{"compound": "Mg4Ta2Pd3Ir3", "space_group": "P4/mmm, No. 123", "method": "PET-OMat-S (machine-learned potential)", "energy of formation [eV per atom]": -0.52}
{"compound": "Ag2NiAu", "space_group": "P4/mmm, No. 123", "system": "pressurized to 4.5 GPa", "method": "HISS+SOC", "calculated band gap [eV]": 0.00}
{"compound": "Mn2Fe3Al3", "space_group": "Pmmm, No. 47", "method": "MACE-MPA-0 (machine-learned potential)", "remark": "doubtful: it relaxed to a cell whose proportions differ from the given one's by over 8%; without LO-TO splitting", "top optical phonon [cm⁻¹]": 292}
{"compound": "Ag8CuSn3", "space_group": "P3m1, No. 156", "method": "M06-SX", "remark": "doubtful", "density of states within about 0.4 eV of the Fermi level [states/eV per atom]": 0.205}